First-principles data

At the PBEsol level, Ru2CoAl2 (#139) shows a density of states within about 0.2 eV of the Fermi level of 0.828 states/eV per atom, a spin polarisation near the Fermi level of -25.52 % and a largest spin moment on one atom of 1.919 μB.
At the r2SCAN level, Au4AgSb (#12) shows a density of states within about 0.2 eV of the Fermi level of 0.298 states/eV per atom.
According to optB86b-vdW, Hf3NbC2Si2 (#156) has a density of states within about 0.2 eV of the Fermi level of 0.464 states/eV per atom.
According to r2SCAN, Pd3TeSSe4 (#156) (+1.5% biaxial strain in the (0001) plane, other dimensions held) has a density of states within about 0.2 eV of the Fermi level of 0.420 states/eV per atom.
At the SCAN+rVV10 level, Zr2Ti2C3N (#166) shows a density of states within about 0.2 eV of the Fermi level of 0.218 states/eV per atom.
According to r2SCAN, Gd2Pt5Si2 (#123) has a density of states within about 0.2 eV of the Fermi level of 0.369 states/eV per atom, a spin polarisation near the Fermi level of -4.25 %, a shear modulus (Hill average) of 52.59 GPa, a Young's modulus (Hill average) of 142.4 GPa, an elastic constant C11 of 214.1 GPa and an elastic constant C12 of 108.4 GPa.
According to r2SCAN, Zr3Ti3GaBi2 (#189) (+2.4% biaxial strain in the (0001) plane) has a density of states within about 0.2 eV of the Fermi level of 0.386 states/eV per atom, an energy relative to the unstrained cell of 14.36 meV/atom and a mean in-plane stress, positive in tension of 4.570 GPa.
At the PBEsol level, Cu3In2 (Fddd) shows a density of states within about 0.2 eV of the Fermi level of 0.323 states/eV per atom.
According to LDA, WPd2Au (#166) has a density of states within about 0.2 eV of the Fermi level of 0.809 states/eV per atom and a mean Fermi velocity of 4.656 10⁵ m/s.
According to PBEsol, MnPt2Ni3 (#47) has a density of states within about 0.2 eV of the Fermi level of 1.547 states/eV per atom, a spin polarisation near the Fermi level of 2.84 % and a largest spin moment on one atom of 3.083 μB.
According to PBEsol, Nb5MoCo4 (P4/mmm) (on the lattice of Nb5MoRu4) (remark: doubtful: the cell isn't fully relaxed) has a density of states within about 0.2 eV of the Fermi level of 1.188 states/eV per atom, a spin polarisation near the Fermi level of -12.47 % and a largest spin moment on one atom of 1.554 μB.
According to BEEF-vdW, Hf5AlRh4 (#123) (at 1.5 GPa) has a density of states within about 0.2 eV of the Fermi level of 0.803 states/eV per atom.
According to vdW-DF-cx, cubic perovskite BaNbO3 has a density of states within about 0.2 eV of the Fermi level of 0.247 states/eV per atom.
According to BEEF-vdW, TaSiSe2 (#194) has a density of states within about 0.2 eV of the Fermi level of 0.407 states/eV per atom.
According to SCAN, TiNiCo2 (#123) (at 2.5 GPa) (remark: doubtful) has a density of states within about 0.2 eV of the Fermi level of 0.377 states/eV per atom, a mean Fermi velocity of 3.876 10⁵ m/s, a spin polarisation near the Fermi level of -85.15 % and a largest spin moment on one atom of 1.366 μB.
At the r2SCAN level, Ag7In (Fm-3m) shows a density of states within about 0.2 eV of the Fermi level of 0.191 states/eV per atom.
According to r2SCAN, Y4Au3Zn (P4/mmm) (-3% biaxial strain in the (001) plane, other dimensions held) has a density of states within about 0.2 eV of the Fermi level of 0.561 states/eV per atom, an energy relative to the unstrained cell of 27.07 meV/atom and a mean in-plane stress, positive in tension of -6.732 GPa.
According to OFR2, Zr5Tl (#65) (+2.4% biaxial strain in the (010) plane) has a density of states within about 0.2 eV of the Fermi level of 1.215 states/eV per atom.
At the PBEsol+U+SOC level, ScCu2GeP (#107) shows a density of states within about 0.2 eV of the Fermi level of 0.470 states/eV per atom.
According to LAK, Ag2AuSn4 (#166) (at 2.5 GPa) has a density of states within about 0.2 eV of the Fermi level of 0.386 states/eV per atom.
According to GFN1-xTB (tight binding), Ge3Si4C3 (Cm) (at 16 GPa) (remark: doubtful: the k-mesh, or the interpolation on it, may be too coarse) has a density of states within about 0.2 eV of the Fermi level of 0.159 states/eV per atom.
At the PBEsol+U level, YPt4Ag (#216) shows a density of states within about 0.2 eV of the Fermi level of 0.683 states/eV per atom.
According to HSE12, Ca2LaPt2PdGa3 (#38) (at 6 GPa) has a density of states within about 0.2 eV of the Fermi level of 0.388 states/eV per atom.
At the PBEsol level, PdCoFe4 (#123) shows a density of states within about 0.2 eV of the Fermi level of 0.816 states/eV per atom, a spin polarisation near the Fermi level of -59.65 %, a largest spin moment on one atom of 2.721 μB, a magnetocrystalline anisotropy (positive for an easy axis) of 0.055 meV/atom, a magnetocrystalline anisotropy per volume (positive for an easy axis) of 0.747 MJ/m³ and an orbital moment of the most magnetic element of 0.064 μB.